Calculations on flat-held layered hexagonal Al0.67Sc0.33N containing As substituents on 4.17% of anion sites (unstressed, disorder represented by a single Al32Sc16N46As2 quasirandom cell) with r2SCAN+rVV10 yield a mean atomic charge of Al from Bader analysis of 2.50 e, a mean atomic charge of Sc from Bader analysis of 1.86 e, a mean atomic charge of N from Bader analysis of -2.30 e and a mean atomic charge of As from Bader analysis of -1.91 e. With r2SCAN+rVV10, we obtain for B1-phase Al0.75Sc0.25N with Mg occupying 4.17% and Si occupying 4.17% of cation sites (unstressed, disorder represented by a single Al32Sc12Si2Mg2N48 quasirandom cell) a mean atomic charge of Al from Bader analysis of 2.53 e, a mean atomic charge of Sc from Bader analysis of 1.89 e, a mean atomic charge of Mg from Bader analysis of 1.71 e, a mean atomic charge of Si from Bader analysis of 3.09 e and a mean atomic charge of N from Bader analysis of -2.36 e. With r2SCAN+rVV10, we obtain for monoclinic Hf0.5Zr0.5O2 (P21/c) alloyed with Al and Ta at 6.25% and 6.25% of the metal sites, respectively (Hf14Zr14Al2Ta2O64 SQS supercell, one configuration, matched to the polar phase's (001) plane at 0% biaxial strain, own lowest-energy orientation) a mean atomic charge of Al from Bader analysis of 2.60 e, a mean atomic charge of Hf from Bader analysis of 2.72 e, a mean atomic charge of Zr from Bader analysis of 2.68 e, a mean atomic charge of Ta from Bader analysis of 3.04 e and a mean atomic charge of O from Bader analysis of -1.36 e. With r2SCAN+rVV10, we obtain for zinc blende Al0.67Sc0.33N with Zn on 2.08% of the cation sites and Ti on 2.08% of the cation sites (stress-free, one quasi-random Al30Sc16TiZnN48 cell) a mean atomic charge of Al from Bader analysis of 2.48 e, a mean atomic charge of Sc from Bader analysis of 1.86 e, a mean atomic charge of Zn from Bader analysis of 1.04 e, a mean atomic charge of Ti from Bader analysis of 2.02 e and a mean atomic charge of N from Bader analysis of -2.24 e. With r2SCAN+rVV10, we obtain for antipolar Pbca-Hf0.25Zr0.75O2 with 12.5% of the host cations replaced by aluminum and 3.12% of the oxygen sites left vacant to compensate (unstressed, disorder represented by a single Zr21Hf7Al4O62 quasirandom cell) a mean atomic charge of Al from Bader analysis of 2.59 e, a mean atomic charge of Zr from Bader analysis of 2.68 e, a mean atomic charge of Hf from Bader analysis of 2.72 e and a mean atomic charge of O from Bader analysis of -1.38 e. With r2SCAN+rVV10, we obtain for Ca/Ge co-substituted AlN in the layered hexagonal phase, kept flat, with cation-site fractions of 25% and 25%, respectively (unstressed, disorder represented by a single Al24Ca12Ge12N48 quasirandom cell) a mean atomic charge of Al from Bader analysis of 2.50 e, a mean atomic charge of Ca from Bader analysis of 1.42 e, a mean atomic charge of Ge from Bader analysis of 2.01 e and a mean atomic charge of N from Bader analysis of -2.11 e. Calculations on Mg/W co-substituted AlN in the layered hexagonal phase, kept flat, with cation-site fractions of 6.25% and 2.08%, respectively (unstressed, disorder represented by a single Al44Mg3WN48 quasirandom cell) with r2SCAN+rVV10 yield a mean atomic charge of Al from Bader analysis of 2.53 e, a mean atomic charge of Mg from Bader analysis of 1.71 e, a mean atomic charge of W from Bader analysis of 2.57 e and a mean atomic charge of N from Bader analysis of -2.48 e. Calculations on zb-AlN:In,Gd with In on 12.5% and Gd on 12.5% of cation sites (unstressed, disorder represented by a single Al36In6Gd6N48 quasirandom cell) with r2SCAN+rVV10 yield a mean atomic charge of Al from Bader analysis of 2.48 e, a mean atomic charge of Gd from Bader analysis of 1.85 e, a mean atomic charge of In from Bader analysis of 1.48 e and a mean atomic charge of N from Bader analysis of -2.28 e.